Simulation summary

Compound & System & Theory & Remark & Result \\
\hline
substitutional Al on Ti sites at the (113) twin boundary of C54-TiSi$_{2}$ & substituting on the most open Ti site, one solute atom per 0.72 nm², with a the shortest axis and c the longest & r²SCAN & not checked against measurements & segregation energy relative to a substitutional site in bulk TiSi$_{2}$ (negative = favorable segregation) -0.83 eV \\
Sb substituting for Si at the coincidence interface of C54 TiSi2(001) with Ru(0001) & one solute atom per 0.79 nm², matched at 1:3 surface cells, rotated by 29.9°, Ru strained by 2% and 1.4%, with a the shortest axis and c the longest & GGA-PBEsol & not checked against measurements; an idealized interface, with no sites tried inside the Ru & min E$_{seg}$ vs. substitutional solute in bulk TiSi$_{2}$ (E$_{seg}$ < 0: segregation favored) -0.06 eV \\
Al substituting for Ti at the coincidence interface of C54 TiSi2(001) with Si-terminated 3C-SiC(111) & substituting for Ti 1.1 Å from the interface plane, one solute atom per 0.59 nm², matched at 3:7 surface cells, rotated by 10.7°, SiC strained by 1.6% and 1%, with a the shortest axis and c the longest & r²SCAN & not checked against measurements; an idealized interface, with no sites tried inside the SiC & segregation energy relative to a substitutional site in bulk TiSi$_{2}$ (negative = favorable segregation) -1.17 eV \\
B substituting for Si at the coincidence interface of C54 TiSi2(001) with two sheets of graphene & one solute atom per 0.59 nm², matched at 1:4 surface cells, rotated by 0.1°, graphene strained by -2.8% and -3.4%, with a the shortest axis and c the longest & rev-vdW-DF2 & not checked against measurements; an idealized interface, with no sites tried inside the graphene & min E$_{seg}$ vs. substitutional solute in bulk TiSi$_{2}$ (E$_{seg}$ < 0: segregation favored) -1.21 eV \\
P substituting for Ti at the coincidence interface of C54 TiSi2(001) with Ti-terminated TiN(111) & substituting on the most open Ti site, one solute atom per 1.38 nm², matched at 7:19 surface cells, rotated by 4.2°, TiN strained by -3.1% and -3.6%, with a the shortest axis and c the longest & r²SCAN & not checked against measurements; an idealized interface, with no sites tried inside the TiN; the host has moments that may be an artifact; the interface was relaxed in a higher electronic state & segregation energy relative to a substitutional site in bulk TiSi$_{2}$ (negative = favorable segregation) -3.68 eV \\
Cl replacing Ti at the coherent interface between C54-TiSi$_{2}$(001) and O-terminated α-quartz SiO$_{2}$(0001) & substituting for Ti 0.5 Å from the interface plane, towards the SiO2, one solute atom per 0.59 nm², matched at 1:1 surface cells, rotated by 0.1°, SiO2 strained by -2.9% and -3.4%, with a the shortest axis and c the longest & r²SCAN & not checked against measurements; an idealized interface, with no sites tried inside the SiO2; may not be fully relaxed; the solute relaxes over 1 Å off that site & segregation energy relative to a substitutional site in bulk TiSi$_{2}$ (negative = favorable segregation) -3.27 eV \\
Si substituting for Ti at the coincidence interface of C54 TiSi2(001) with Ta-terminated WC-type TaN(0001) & one antisite defect in every 1.38 nm², 7:19 surface cells coincident, 4.2° twist, TaN lattice strained by -1.2% and -1.8%, axes ordered from a (shortest) to c (longest) & r²SCAN & not checked against measurements; an idealized interface, with no sites tried inside the TaN; the host has moments that may be an artifact & min E$_{seg}$ vs. substitutional solute in bulk TiSi$_{2}$ (E$_{seg}$ < 0: segregation favored) -3.43 eV \\
Cl substituting for Si at the metastable form of the coincidence interface of C54 TiSi2(001) with N-terminated wurtzite AlN(000-1) & area per solute 0.79 nm², commensurate at 4:9 surface cells, twist angle of 0.1°, in-plane strains of 2.5% and 1.9% in AlN, lattice axes labelled a < b < c & r²SCAN & not checked against measurements; an idealized interface, with no sites tried inside the AlN; the clean interface may be only metastable; the solute relaxes over 1 Å off that site & min E$_{seg}$ vs. substitutional solute in bulk TiSi$_{2}$ (E$_{seg}$ < 0: segregation favored) -2.00 eV \\
Si substituting for Ti at the coincidence interface of C54 TiSi2(001) with bcc Ta(110) & substituting on the most open Ti site, one antisite atom per 1.18 nm², matched at 6:15 surface cells, rotated by 10.7°, Ta strained by 1.6% and 0.2%, with a the shortest axis and c the longest & r²SCAN & not checked against measurements; an idealized interface, with no sites tried inside the Ta & segregation energy relative to a substitutional site in bulk TiSi$_{2}$ (negative = favorable segregation) -3.24 eV \\